Computed values

Crystal; Space group; observed; Functional; E_f [eV/atom]
PbBi2O6; P42/mnm; -; r2SCAN; -1.00
YIrIn4; Pmma; -; r2SCAN; -0.45
Ca3Au9Sn2; Immm; -; r2SCAN; -0.52
Cs2Mn3S4; C222; -; r²SCAN+rVV10; -1.33
K2PO3F; Pnma; -; r2SCAN; -2.61
Ca2RhZn3; R-3m; -; r2SCAN; -0.41
MnAuGa; P-6m2; -; r2SCAN; -0.24
MgAg5Sn; C2/c; -; r2SCAN; -0.01
RuPdGa2; P4/mmm; -; r2SCAN; -0.51
Mn5Al8; I-43m; Mn5Al8 (R3m): formation enthalpy = -40.8 kcal/mol (298 K); r2SCAN; -0.28
C14H15ClN4O; P-1; -; r²SCAN+rVV10; -0.11
CsKGeSe2S; C2/m; -; r²SCAN+rVV10; -1.07
TiPtCuZn; F-43m; -; r2SCAN; -0.55
Sc6Sb2TeSe3; C2/m; -; r2SCAN; -1.49
PuTaO6; C2/m; -; r2SCAN; -2.53
Ca2Rh3Ir; P63/mmc; -; r2SCAN; -0.48
Ca2Au2Sn; C2/c; -; r2SCAN; -0.80
C14 LuMg2; P63/mmc; -; r2SCAN; -0.05
K3MnO4; P213; -; r²SCAN+U; -1.80
FrSb2; C2/m; -; r²SCAN+rVV10; -0.41
Y8C3NSe4; R-3m; -; r2SCAN; -1.56
YCo2Al10; Cmcm; -; r2SCAN; -0.37
Cs2AsTe3; P21/c; -; r²SCAN+rVV10; -0.77
Zr5ZnAl3; P63/mcm; -; r2SCAN; -0.43
Ti3NbC2P2; P3m1; -; r2SCAN; -1.09
C16H16N4O3; P-1; -; r²SCAN+rVV10; -0.14
TiRhIrAl; F-43m; -; r2SCAN; -1.06
BaAu2BiAs; P21/m; -; r²SCAN+rVV10; -0.61
Rb3VTeSe3; R3m; -; r²SCAN+rVV10; -1.15
ordered SrIn2.5Al1.5; P-4m2; -; r2SCAN; -0.34
TiVZn6; P-6m2; -; r2SCAN; -0.13
K3Al4(PO4)2F9; P21/m; -; r2SCAN; -3.29